Computed values

According to HSE06-D3(BJ)//r2SCAN+rVV10 with a ωB97M-V cluster correction, the etch step Cl2(g) → Cl (on its neighbour Si) + Cl (on the site's own Si), with the surface's Si-Si (the named bond) parted (the first reaction of Cl2 near the Si-Si dimer bond of (*Si)2(*SiH)SiH) on Si(100)-(2×1) slab fully H-capped at the dimers, one H per dimer atom (surface unit cell of 1.18 nm²) (remark: not checked against measurements) has an adsorption energy before reaction (negative if bound) of -0.21 eV and a reaction energy (from the separated reactants to the product) of -3.60 eV.
At the HSE06-D3(BJ)//r2SCAN+rVV10 level, the reaction Ge2H6(g) → GeH3* + GeH3* (dissociative adsorption; GeH3 goes to the Ge atom and GeH3 to the Si atom) at neighbouring atoms of two dimers in one row (bare Si and bare Ge) on H/Si(001)-(2×1), H-covered everywhere but the reaction site (surface cell area 2.36 nm²) (remark: not checked against measurements) shows an adsorption energy before reaction (negative if bound) of -0.72 eV and a reaction energy (from the separated reactants to the product) of -2.83 eV.
At the HSE06-D3(BJ)//r2SCAN+rVV10 level, the reaction O-H* + Sn(NMe2)4 → O-Sn(NMe2)3* + HNMe2 (first ligand exchange) on α-cristobalite SiO2(101) with 4.9 single silanols per nm² (1.63 nm² cell) (remark: not checked against measurements) shows an adsorption energy before reaction (negative if bound) of -1.42 eV, a reaction energy (from the separated reactants to the separated products) of -1.54 eV, a reaction energy (from the separated reactants to the adsorbed products, before desorption) of -2.04 eV and a desorption energy of the gaseous product of 0.50 eV.
At the r2SCAN+rVV10 level, the etch step (*Ge)SiHF2 + H2O(g) → *GeH + SiHF2(OH)(g) (H2O breaking the last Si-Ge back bond) on Ge(111) with a single hydrogen atom chemisorbed on each first-layer germanium atom (1.25 nm² supercell) (remark: not checked against measurements) shows an adsorption energy before reaction (negative if bound) of -0.28 eV, a reaction energy (from the separated reactants to the separated products) of -0.90 eV, a reaction energy (from the separated reactants to the adsorbed products, before desorption) of -1.08 eV and a desorption energy of the gaseous product of 0.18 eV.